r2SCAN+rVV10 gives Rb2BaSrBr6 (P21/c) an n-type DOS effective mass of 0.37 mₑ, an electron effective density of states (Nc) at 300 K of 5.6e+18 cm^-3, an energy distance from the lowest conduction band to the next of 0.66 eV, an effective hole mass of 5.6 mₑ, a hole DOS effective mass of 6.3 mₑ and an effective density of states in the valence band at 300 K of 4e+20 cm^-3.